{"compound": "Rb4Ag2SbP", "space_group": "Amm2", "method": "r2SCAN+rVV10", "stiffness matrix element C44 [GPa]": 3.5, "stiffness matrix element C55 [GPa]": 18.3, "stiffness matrix element C66 [GPa]": 5.8}
{"compound": "rhombohedral PaCsSb2", "space_group": "R-3m, no. 166", "method": "r2SCAN+rVV10", "ab-plane effective electron mass [m0]": 16, "conduction-band effective mass along c [m0]": 11}
{"compound": "orthorhombic PbHgCs2", "space_group": "Cmcm, no. 63", "method": "r2SCAN shifted to the HSE06 gap", "calculated blueshift of the absorption onset from the bandgap [eV]": 0.05, "direct absorption onset at α = 10 μm⁻¹ [eV]": 1.36, "direct-transition absorption coefficient α(589 nm) [per μm]": 72, "ideal solar conversion efficiency of a 0.5 micron thick PV cell without phonon-assisted absorption [%]": 22.3}
{"compound": "tetragonal ZnRuNi2", "space_group": "P4/mmm, no. 123", "method": "r2SCAN", "unscreened free-carrier plasma energy ħω_p [eV]": 5.25, "minimum unscreened ħω_p over polarizations [eV]": 3.39, "lowest plasmon frequency [eV]": 12.44, "plasmonic quality factor −ε_1/ε_2 at 633 nm": 0.27, "fraction of incident sunlight absorbed by an opaque specimen [%]": 29, "visible light transmittance of a 10 nm film [%]": 14}
{"compound": "monoclinic IrMg3Si3", "space_group": "C2/m, no. 12", "method": "r2SCAN", "absorptive part of the interband relative permittivity at 3 eV": 18, "absorptive part of the interband relative permittivity at 5 eV": 8.4}
{"compound": "orthorhombic NiTaTe2", "space_group": "Pmna, no. 53", "method": "r2SCAN+rVV10", "unscreened free-carrier plasma energy ħω_p [eV]": 2.01, "minimum unscreened ħω_p over polarizations [eV]": 1.13, "fraction of incident sunlight absorbed by an opaque specimen [%]": 58, "visible light transmittance of a 10 nm film [%]": 32, "interband ε_2 averaged over 800–2500 nm": 11}
{"compound": "rhombohedral SnMn3Cl8", "space_group": "R-3m, no. 166", "method": "r2SCAN+U+rVV10", "electron effective mass m_n* (density of states) [m0]": 7.4, "effective density of states for electrons at T = 300 K [per cm³]": 5e+20, "energy distance to the next-lowest conduction band with the same spin orientation [eV]": 0.00, "hole eff. mass [m0]": 2.8, "hole density-of-states effective mass [m0]": 7.9, "valence band effective density of states N_v at 300 K [per cm³]": 5.6e+20}
{"compound": "trigonal PdLi2K3F9", "space_group": "P-3m1, no. 164", "method": "r2SCAN", "heat of formation [eV/atom]": -2.62}
{"compound": "tetragonal Pt2NiSc", "space_group": "I4/mmm, no. 139", "method": "r2SCAN", "magnetization M [μ_B/atom]": 0.19}
{"compound": "NiPdPtZn", "space_group": "I-4m2", "method": "r2SCAN", "mean Bader effective charge Q_B of Ni [e]": 0.35, "mean Bader effective charge Q_B of Pd [e]": -0.25, "mean Bader effective charge Q_B of Pt [e]": -0.69, "mean Bader effective charge Q_B of Zn [e]": 0.59}
{"compound": "tetragonal V3Fr2O8", "space_group": "P4bm, no. 100", "method": "r2SCAN+U", "heat of formation [eV/atom]": -2.44}
{"compound": "TiPd2Zn", "space_group": "Fm-3m", "method": "r2SCAN", "optical absorption per unit volume of a small spherical particle in water between 400 and 700 nm [μm²/μm³]": 16, "optical absorption per unit volume of a small spherical particle in water between 700 and 1350 nm [μm²/μm³]": 7.0}